Calculated properties

With r2SCAN+rVV10 shifted to the HSE06 gap, we obtain for K₂GeSeS₂ in P1̄ a static index of refraction (electronic only) of 2.01, a high-frequency dielectric constant ε∞ of 4.02, an index of refraction at 589 nm of 2.08, an optical birefringence (λ → ∞) of 0.157, a Δn at 589 nm of 0.184 and a V-number of 17.
With DFT (r2SCAN), we obtain for ZnInAlO₄ in Cmcm a bulk modulus B of 176 GPa.
With DFT (r2SCAN), we obtain for Ti₂VGa₃ in Immm (remark: metallic, and in good metals electrons carry most of the heat) a bulk-to-shear modulus ratio of 1.85, a longitudinal sound velocity of 5.73 km/s, a transverse elastic wave velocity vt of 3.21 km/s, a mean sound velocity vm of 3.58 km/s, a ΘD of 426 K and a minimum phonon thermal conductivity of 1.1 W/(m·K).
Calculations on Rb₃Tl(SeO₄)₂ in P3̄m1 with r2SCAN shifted to the HSE06 gap yield a static index of refraction (electronic only) of 1.71, a high-frequency dielectric constant ε∞ of 2.92, an index of refraction at 589 nm of 1.74, an optical birefringence (λ → ∞) of 0.027, a Δn at 589 nm of 0.029 and a V-number of 36.
With DFT (r2SCAN), we obtain for Na₂TlYF₈ in Pmmm an E_hull of 10 meV/atom, a cohesive energy of 4.47 eV atom⁻¹, a volumetric mass density of 5.24 g/cm³ and a formation energy with SOC of -3.172 eV atom⁻¹.
Calculations on Li₃Ni(PO₄)₂ in C2/m with r2SCAN+U yield a (ρλ)_max (worst transport axis) of 237 ×10⁻¹⁶ Ω m² and a transport spin polarization of 100 %.
Calculations on C10H10BCl2F4Mo in Pmmn with r2SCAN+rVV10 yield an electron DOS mass mde of 24 m₀, an effective density of states in the conduction band at 300 K of 2.9e+21 cm⁻³, an energy of the next same-spin conduction band above the lowest conduction band of 0.78 eV, a hole density-of-states effective mass of 20 m₀, an effective density of states at the valence band edge at 300 K of 2.2e+21 cm⁻³ and a valence-band separation Ev1 − Ev2 within the VBM spin channel of 0.63 eV.
With DFT (r2SCAN), we obtain for Sr₂Pt₅Cu₅ in Pmmm a G-modulus of 63.0 GPa, a modulus of elasticity of 164 GPa, a Poisson ratio (ν) of 0.30, a volumetric mass density of 11.9 g/cm³, a bulk modulus under hydrostatic loading of 138 GPa and an elastic anisotropy (universal index) of 0.05.